Simulation summary

DFT-PBEsol predicts that SbO2 (Fm-3m) has an incompressibility of 176 GPa. Experimentally, SbO2 (β) has a bulk modulus of 105 GPa.